When SrCeO3 perovskite (Pnma, relaxed to zero stress, pseudocubic a ≤ b ≤ c, monodomain, T = 0 K, strain held fixed) is calculated with GGA-PBEsol, the smallest principal value of the zero-frequency dielectric tensor is 22.0, the intermediate principal static dielectric constant is 23.1 and the largest principal zero-frequency dielectric constant is 34.0.
We ran r²SCAN ΔSCF on Si on As's site in zinc-blende GaAs (F-43m) (charge -1, atom: Ga with 1 Si at 2.37 Å and 3 As at 2.47 Å, 2.4 Å from the defect) (remark: such values missed their lab check, which had only other elements; one k-point can split like atoms by about 0.3 eV) and found that its ΔEB(Ga 2p) relative to the perfect crystal is -0.60 eV, its Ga 2p BE shift due to initial-state effects, relative to the perfect lattice is -0.56 eV and its ΔEB(Ga 2p) due to final-state effects (vs. the pristine host) is -0.04 eV.
When the reaction AlH(CH3)* → Al(CH3)* + H* on Al/Co-terminated CoAl(110) is calculated with rev-vdW-DF2 (remark: this method missed its lab check), the activation energy from the adsorbed reactant is 0.02 eV.
When the electron-induced dipolar dissociation of gaseous GaHF into F⁻ and GaH⁺ is calculated with B2GP-PLYP-D3(BJ)//ωB97X-D3(BJ) (remark: not checked against measurements), the thermodynamic threshold (T = 0 K) is 9.06 eV.
When a Zn atom (bonded to 5 O; to 4 O without the defect; 3.71 Å from the defect) at an O vacancy (charge 0; the missing O was bonded to 2 In and 1 Zn; nearest metals In at 1.7 Å, Zn at 1.8 Å, In at 1.9 Å, In at 3.3 Å and Zn at 3.3 Å) in a-InGaZnO (In:Ga:Zn = 3:1:1) is calculated with r²SCAN (remark: not checked against measurements; a learned potential made the glass; it may ionize in a larger cell; includes a lasting rearrangement of the glass; with the core hole its sign may differ), the initial-state chemical shift of the Zn 1s binding energy from its mean in the defect-free film is -0.25 eV and the Zn 1s binding energy shift in the initial-state approximation, relative to the same atom without the defect is -0.10 eV.
We ran PBE0-D3(BJ)//ωB97X-D3(BJ) on the gas-phase dissociation ZrCl2(OMe) → ZrCl2 + OCH3 (remark: not checked against measurements) and found that its D_0 is 5.08 eV.
When HF adsorbed on the hydroxylated (010) surface of β-Ga2O3 bearing 5.8 terminal OH/nm² and 5.8 bridging OH/nm² (0.73 intact molecules per nm²) is calculated with HSE06-D3//r²SCAN+rVV10 (remark: not checked against measurements; at best metastable, as a reacted form is lower in r2SCAN+rVV10), the adsorption energy E_ads (negative = exothermic) is -0.80 eV.
We ran rev-vdW-DF2 with HSE06 band edges on the O_i defect in CuAu-I Ga0.5Al0.5As (ordered alloy, chemical potentials referenced to the elemental phases) (remark: a lower state may be missing; not checked against measurements) and found that its formation energy with the Fermi level at midgap is -1.54 eV and its lowest-formation-energy charge state at midgap is 0.00 e.
When the reaction [CH3O3S]* + Ru(tmm)(CO)3 → [CH3O3S]Ru(tmm)(CO)2* + CO (Ru(tmm)(CO)3 = tricarbonyl(trimethylenemethane)ruthenium) at a full inhibitor layer of methanesulfonic acid (bound by MeSO3H → CH3SO3* + ½ H2; 5.4 per nm²) on bare Cu(111) (1.48 nm² cell, gas at 10 Pa) is calculated with transition-state theory on r²SCAN+rVV10 (remark: not checked against measurements; an unconfirmed saddle; the reference layer relaxed to a lower form; with estimated vibrations), the log10 of the site-normalised net rate (s⁻¹) at 150 °C, parallel reactions not considered is -18.0, the log10 of the site-normalised net rate (s⁻¹) at 250 °C, parallel reactions not considered is -14.7 and the log10 of the site-normalised net rate (s⁻¹) at 350 °C, parallel reactions not considered is -12.4.
We ran r²SCAN-D4//ωB97X-D3(BJ) on the gas-phase dissociative ionization e⁻ + ReMe → Re + CH3⁺ + 2 e⁻ (remark: not checked against measurements) and found that its thermodynamic threshold (T = 0 K) is 12.36 eV.
When C on Si's site next to interstitial Cu in alpha-quartz SiO2 (P3221) (charge +1, atom: Cu with 4 O at 2.06 to 2.14 Å and 1 C at 2.66 Å, part of the defect) is calculated with r²SCAN ΔSCF (remark: such values missed their lab check, which had only other elements), the Cu 2p core-level shift with respect to the copper interstitial in the +1 charge state is -0.49 eV, the initial-state Cu 2p binding-energy shift with respect to the Cu interstitial with charge +1 is -0.70 eV and the final-state component of the Cu 2p CLS (vs. Cu_i with q = +1) is 0.21 eV.
We ran r²SCAN+rVV10 on the ligand transfer O* + SiF4 → O-SiF3* + F*, which hands F to a top Mo atom (originally bonded to 6 O) on clean α-MoO3(010) (simulation cell with a 1.29 nm² cross-section parallel to the surface) (remark: not checked against measurements; a lower path may exist; the slab may be too thin) and found that its activation energy from the adsorbed state is 1.24 eV, its apparent activation barrier relative to the separated reactants is 0.91 eV, its transition-state energy relative to the final state, ETS − EFS is 0.42 eV and its effective activation energy Ea,eff (largest uphill climb from any state to a later one) is 1.24 eV.